compound	symmetry	case	theory	remark	result
IrPS	P213	-	r2SCAN with HSE06 band edges	-	p type limit above valence band 0.28 eV; n type limit below conduction band -0.09 eV
ZnSiAsP	Cc	Zn vacancy	HSE06	further charges may be stable	transition level above valence band (-1/-2) 0.66 eV; transition level below conduction band (-1/-2) 1.15 eV
Y4Zr3O12	P1	(10-2) surface, ending in 2 O over 4 O, from the bulk band edges	HSE06	-	ionization potential 7.30 eV
Ca2TaN3	Cmc21	(010) surface, ending in N over Ca2Ta, from the bulk band edges	r²SCAN	-	electron affinity 0.43 eV
cesium tetrachloroplatinate	P4/mmm	(110)-oriented surface, terminated by a half layer of Cs over Cl, from the bulk band edges	HSE06	-	ionization potential 5.24 eV
Ba<sub>2</sub>ZnSi<sub>2</sub>O<sub>7</sub>	C2/c	(001)-oriented surface, terminated by a half layer of ZnO over O, from the bulk band edges	HSE06	-	electron affinity 1.85 eV
Ni<sub>3</sub>Sn	Pmmn	(001)-oriented surface, terminated by Sn over Ni	r²SCAN	-	surface energy 1.44 J/m²
BaCu2SnSeS3	P1	(1-10) surface, ending in Cu over SeS, from the bulk band edges	r2SCAN+rVV10	-	electron affinity 4.10 eV
rutile germanium dioxide	P4<sub>2</sub>/mnm	migration of the C<sub>O</sub>–V<sub>O</sub> pair, q=0, unpaired electrons: 2	HSE06	In HSE06 the form with 0 unpaired electrons is 0.08 eV lower, and its own barrier is 2.84 eV	migration barrier (in all three dimensions) 2.81 eV; top of the highest hop in which the guest moves 2.65 eV
TiSn<sub>9</sub>O<sub>20</sub>	C2/m	titanium interstitial	r2SCAN with HSE06 band edges	further charges may be stable	unpaired electrons (charge +4) 0.00; unpaired electrons (charge +3) 1
Ba8PtAu2	C2/m	(001) surface, ending in Au over 4 Ba	r²SCAN	-	surface energy 0.35 J/m²
SrZr<sub>4</sub>(AsO<sub>4</sub>)<sub>6</sub>	R-3	molybdenum substituting for arsenic	r2SCAN with HSE06 band edges	further charges may be stable	zero phonon line (hole capture at charge -1) 3.68 eV; relaxation energy (hole capture at charge -1) 2.04 eV; mean phonon energy (hole capture at charge -1) 50 meV; classical barrier to nonradiative capture (hole capture at charge -1) 0.33 eV; emission peak if radiative (hole capture at charge -1) 1.64 eV; emission width at 300 K (hole capture at charge -1) 0.87 eV
SeOF	P1	-	r2SCAN+rVV10	-	exfoliation energy 17.1 meV/Å²; exfoliation energy 52 meV/atom; exfoliation energy without relaxing the layer 22.1 meV/Å²; layer step in vacuum level 1.48 eV; layer thickness between outermost nuclei 2.80 Å
zinc-blende gallium phosphide	-	migration of the Si<sub>Ga</sub>–V<sub>Ga</sub> pair, q=-2	r²SCAN	this method missed its lab check	migration barrier (in all three dimensions) 2.55 eV
zinc-blende ZnSe	-	migration of the helium interstitial, q=0	CCSD(T) embedded in RPA+	this method missed its lab check	migration barrier (in all three dimensions) 0.66 eV
2H-WSe2	P63/mmc	Cl on Se's site	HSE06	-	transition level above valence band (+1/0) 1.25 eV; transition level below conduction band (+1/0) 0.20 eV
Mg<sub>3</sub>TaRh<sub>4</sub>	Pmmm	(010)-oriented surface, terminated by MgTaRh<sub>2</sub> over Mg<sub>2</sub>Rh<sub>2</sub> and, on the other side, terminated by Mg<sub>2</sub>Rh<sub>2</sub> over MgTaRh<sub>2</sub>	r²SCAN	-	mean surface energy 1.81 J/m²; mean tensile surface stress averaged over directions 1.3 N/m
YNiC<sub>2</sub>	Amm2	(011)-oriented surface, terminated by Ni over C	r²SCAN	-	work function 3.76 eV
Ba<sub>3</sub>SnP<sub>3</sub>	P2<sub>1</sub>/c	(100)-oriented surface, terminated by a half layer of Ba over P, from the bulk band edges	HSE06	-	ionization potential 2.24 eV
silver orthoborate	R-3c	germanium substituting for boron	HSE06	-	transition level above valence band (+1/0) 0.89 eV; transition level below conduction band (+1/0) 1.33 eV; transition level above valence band (0/-1) 1.60 eV; transition level below conduction band (0/-1) 0.62 eV
geikielite (magnesium titanate)	-	migration of the magnesium interstitial, ion charge: 2, path: the easiest	r2SCAN on a learned potential's paths	-	migration barrier 2.17 eV
Ga2GeS	I-42d	(101) surface, ending in half a plane of Ga over S, Ga and S, from the bulk band edges	r²SCAN	-	ionization potential 4.99 eV
GeNb2O6	Cc	Cl on O's site, site 4a at 0.06 0.08 0.29	HSE06	further charges may be stable	transition level above valence band (+1/0) 2.23 eV; transition level below conduction band (+1/0) 0.46 eV
wadeite (K<sub>2</sub>ZrSi<sub>3</sub>O<sub>9</sub>)	-	niobium substituting for zirconium	HSE06	-	transition level above valence band (+1/0) 4.11 eV; transition level below conduction band (+1/0) 2.57 eV; transition level above valence band (0/-1) 5.52 eV; transition level below conduction band (0/-1) 1.16 eV